* Y4BiO4Te (102) (P4/mmm): r2SCAN surface energy 0.81 J m⁻²
* Cs2MgHfO4 (301) (I-4): r2SCAN (remark: perhaps lowered by a distortion) surface energy 0.60 J m⁻²
* Co7ZnB4 (100) (Amm2): r2SCAN surface energy 2.38 J m⁻²
* DyScS3 (101) (Pnma): r2SCAN surface energy 0.78 J m⁻²